Computed values

Formula; Space group; Functional; Result; experiment
monoclinic Pd₅Au₂O₈; #14; DFT (PBEsol); "theoretical density 8.96 g/cm³; decomposition energy ΔEd (compound minus competing phases) 57 meV/atom; D(EF) 0.08 per eV per atom"; -
tetragonal MgAl₂Te₄; #82; r2SCAN+rVV10; "theoretical density 4.33 g/cm³; decomposition energy ΔEd (compound minus competing phases) -19 meV/atom; cohesive energy of the solid 3.45 eV per atom"; -
monoclinic ZrWRe₂N₆; #5; DFT (r2SCAN); "theoretical density 10.56 g/cm³; decomposition energy ΔEd (compound minus competing phases) -121 meV/atom; cohesive energy of the solid 6.47 eV per atom"; -
monoclinic CsNdCuTe₃; #11; optB86b-vdW; "theoretical density 5.50 g/cm³; decomposition energy ΔEd (compound minus competing phases) 72 meV/atom; D(EF) 0.52 per eV per atom"; -
orthorhombic LiY₂Mg₂AlB₁₂; #62; DFT (r2SCAN); "theoretical density 3.62 g/cm³; decomposition energy ΔEd (compound minus competing phases) 11 meV/atom; cohesive energy of the solid 5.50 eV per atom; D(EF) 0.11 per eV per atom"; -
cubic Y2O3; Ia-3; DFT (r2SCAN); "theoretical density 5.02 g/cm³; decomposition energy ΔEd (compound minus competing phases) -549 meV/atom; cohesive energy of the solid 7.21 eV per atom"; density 5.03 g/cm³ (cubic, X-ray density), cohesive energy 7.257 eV per atom (heats of formation)
tetragonal Ag₆GeO₄(SeO₄); #141; r2SCAN+rVV10; "theoretical density 6.84 g/cm³; decomposition energy ΔEd (compound minus competing phases) -11 meV/atom; cohesive energy of the solid 3.71 eV per atom"; -
cubic NF₃; #198; r2SCAN+rVV10; "theoretical density 2.17 g/cm³; decomposition energy ΔEd (compound minus competing phases) 7 meV/atom; cohesive energy of the solid 2.39 eV per atom"; -
Zr5N6; C2/m; DFT (r2SCAN); "theoretical density 6.33 g/cm³; decomposition energy ΔEd (compound minus competing phases) 28 meV/atom; cohesive energy of the solid 7.03 eV per atom; D(EF) 0.25 per eV per atom"; -
tetragonal CdGeN₂; #122; DFT (r2SCAN); "theoretical density 6.76 g/cm³; decomposition energy ΔEd (compound minus competing phases) 10 meV/atom; cohesive energy of the solid 3.71 eV per atom"; -
ZnSnO2; Cmc21; r2SCAN+rVV10; "theoretical density 5.83 g/cm³; decomposition energy ΔEd (compound minus competing phases) 78 meV/atom; cohesive energy of the solid 4.20 eV per atom"; -
tetragonal Ti₃Se; #82; DFT (PBEsol); "theoretical density 5.86 g/cm³; decomposition energy ΔEd (compound minus competing phases) -16 meV/atom; D(EF) 0.86 per eV per atom"; -